DFT results

AlMe2(OiPr) adsorbed on TiN(111), with a full layer of O in the places of the next N, molecularly adsorbed at 1.08 per nm²
functional: r²SCAN+rVV10
remark: an idealized termination; a bond of the surface opens
deformation energy of the surface: 1.99 eV
deformation energy of the adsorbate: 1.40 eV
interaction energy of the deformed adsorbate and surface: -5.56 eV
nonlocal dispersion term of the adsorption energy: -0.49 eV

TaCl$_5$ on β-Si$_3$N$_4$(0001) with surface coverages of 6.0 NH$_2$/nm² and 6.0 NH/nm², molecularly adsorbed at 0.67 per nm²
functional: r²SCAN+rVV10
remark: a bond of the surface opens
deformation energy of the surface: 3.04 eV
deformation energy of the adsorbate: 1.58 eV
interaction energy of the deformed adsorbate and surface: -6.29 eV
nonlocal dispersion term of the adsorption energy: -0.51 eV
zero-point energy change on adsorption: 0.01 eV
highest harmonic wavenumber of the adsorbate: 360 cm-1